| crystal | system | theory | remark | Gibbs free energy of intermediate 7 (adduct) relative to the separated reactants at 25 °C [kJ/mol] | TS7 Gibbs energy relative to the reactant asymptote, Si-N bond rupture, 25 °C [kJ/mol] | Gibbs free energy change from the separated reactants to the product complex at 25 °C [kJ/mol] |
|---|---|---|---|---|---|---|
| H3PO4-assisted aqueous reaction of H2O with the ring cluster SiF2NH(SiH2NH)2 (a model of silicon nitride) that breaks the Si–N bond of SiF2-NH | 3 further explicit waters, etchant at 1 mol/L, associative path | ωB97M-V/SMD//B3LYP-D4 | this method missed its lab check | 21.0 | 36.1 | -30.2 |